Ti4ON (space group #109) was studied in r2SCAN+DMFT at 600 K with no U on the anions, where its optical spectral weight ratio SW_DMFT/SW_band (0.5 eV cutoff) equals 92 %, its DMFT luminous transmittance of a 10 nm thick metallic film equals 25 %, its share of incident solar energy absorbed by a flat surface in DMFT equals 45.3 %, its DMFT-calculated linear absorption coefficient for 5000 nm light equals 33.9 per μm, its reflectivity at 5000 nm (DMFT) equals 89 % and its paramagnetic gap from the DMFT optics calculation equals 0.0 eV.

Ti3SnO8 (space group P2/m) was studied in r2SCAN, where its V/N equals 10.8 Å³/atom.